Computed values

Calculations on a N substitutional on O neighboring a N substitutional on O (N(O)–N(O)) in InGaZnO4 (IGZO) [P2/m, No. 10] (Ga and Zn ordered in rows, charge +3, C1 symmetry, atom: one of the defect's two N, with 1 N and 1 In as neighbours) with r2SCAN (remark: further local modes may be missing) yield a highest single-atom vibrational wavenumber with all other atoms frozen of 1355 cm^-1, a middle principal Einstein frequency of the atom with the rest of the lattice held fixed of 367 cm^-1 and a single-atom vibrational frequency in the softest direction with all other atoms frozen of 252 cm^-1.